At the r2SCAN ΔSCF level, O on As's site next to O on As's site in zinc-blende GaAs (F-43m) (charge +2, atom: Ga with 2 O at 1.98 Å and 2 As at 2.56 Å, 2.0 Å from the defect) (remark: such values missed their lab check, which had only other elements; one k-point can split like atoms by about 0.3 eV) shows an initial-state Ga 2p binding-energy shift with respect to the pristine crystal of 0.77 eV and a final-state contribution to the Ga 2p core-level shift relative to the perfect crystal of 0.38 eV.